binary-encounter-Bethe (BEB) theory on Hartree-Fock orbitals with an ωB97M-V threshold predicts that gaseous MnOBr (name: bromooxomanganese) (remark: not checked against measurements; its ionization threshold is unsure; spin-contaminated) has a Maxwellian-averaged ionization rate coefficient at an electron temperature of 2 eV of 2e-16 m³/s.